Compound & Space group & Method & Result \\
\hline
Ca$_{3}$Ag$_{8}$In & #160 & r2SCAN & unscreened plasma energy of free electrons 3.91 eV; least unscreened plasma energy over polarisations 3.61 eV; lowest plasmon 9.15 eV; plasmonic quality −ε1/ε2 at 633 nm 1.3; sunlight absorbed by an opaque piece 26 %; daylight through a 10 nm film 40 % \\
Ca$_{2}$PtGa$_{6}$ & #164 & r2SCAN & unscreened plasma energy of free electrons 4.94 eV; least unscreened plasma energy over polarisations 4.82 eV; lowest plasmon 14.03 eV; plasmonic quality −ε1/ε2 at 633 nm 0.70; sunlight absorbed by an opaque piece 32 %; daylight through a 10 nm film 24 % \\
LaPdCuAl2 & P4/nmm & r2SCAN & unscreened plasma energy of free electrons 4.34 eV; least unscreened plasma energy over polarisations 3.07 eV; lowest plasmon 12.93 eV; plasmonic quality −ε1/ε2 at 633 nm 0.33; sunlight absorbed by an opaque piece 36 %; daylight through a 10 nm film 32 % \\
Hf$_{2}$ZrIrN & #63 & r2SCAN & unscreened plasma energy of free electrons 3.26 eV; least unscreened plasma energy over polarisations 2.52 eV; lowest plasmon 15.58 eV; plasmonic quality −ε1/ε2 at 633 nm 0.00; sunlight absorbed by an opaque piece 46 %; daylight through a 10 nm film 27 % \\
CaAu$_{6}$Sn & #2 & r2SCAN & unscreened plasma energy of free electrons 5.43 eV; least unscreened plasma energy over polarisations 4.49 eV; lowest plasmon 10.67 eV; plasmonic quality −ε1/ε2 at 633 nm 1.1; sunlight absorbed by an opaque piece 28 %; daylight through a 10 nm film 30 % \\
YTi2Al20 & Fd-3m & r2SCAN & unscreened plasma energy of free electrons 3.02 eV; lowest plasmon 15.98 eV; plasmonic quality −ε1/ε2 at 633 nm 0.59; sunlight absorbed by an opaque piece 26 %; daylight through a 10 nm film 14 %; mean interband ε2 from 800 to 2500 nm 97 \\
Sc$_{3}$Pt$_{2}$CuIn$_{3}$ & #189 & r2SCAN & unscreened plasma energy of free electrons 3.87 eV; least unscreened plasma energy over polarisations 2.53 eV; lowest plasmon 12.32 eV; plasmonic quality −ε1/ε2 at 633 nm 0.00; sunlight absorbed by an opaque piece 42 %; daylight through a 10 nm film 22 % \\
ZrTi$_{2}$Si & #63 & r2SCAN & unscreened plasma energy of free electrons 3.16 eV; least unscreened plasma energy over polarisations 2.01 eV; lowest plasmon 6.08 eV; plasmonic quality −ε1/ε2 at 633 nm 0.02; sunlight absorbed by an opaque piece 45 %; daylight through a 10 nm film 26 % \\
Ta$_{2}$NiSi$_{2}$ & #12 & r2SCAN & unscreened plasma energy of free electrons 2.30 eV; least unscreened plasma energy over polarisations 2.15 eV; lowest plasmon 21.15 eV; sunlight absorbed by an opaque piece 46 %; daylight through a 10 nm film 23 %; width of hyperbolic range 0.00 eV \\
Ca$_{3}$Ir$_{4}$Ga$_{4}$ & #217 & r2SCAN & unscreened plasma energy of free electrons 2.22 eV; lowest plasmon 12.70 eV; plasmonic quality −ε1/ε2 at 633 nm 0.26; sunlight absorbed by an opaque piece 43 %; daylight through a 10 nm film 38 %; mean interband ε2 from 800 to 2500 nm 40 \\
ScZr4Te8 & R-3m & r²SCAN+rVV10 & unscreened plasma energy of free electrons 3.22 eV; least unscreened plasma energy over polarisations 2.11 eV; lowest plasmon 17.00 eV; sunlight absorbed by an opaque piece 61 %; daylight through a 10 nm film 56 %; width of hyperbolic range 0.06 eV \\
CaIn$_{2}$Bi$_{2}$ & #139 & r²SCAN+rVV10 & unscreened plasma energy of free electrons 5.61 eV; least unscreened plasma energy over polarisations 5.10 eV; lowest plasmon 12.73 eV; plasmonic quality −ε1/ε2 at 633 nm 0.53; sunlight absorbed by an opaque piece 37 %; daylight through a 10 nm film 24 % \\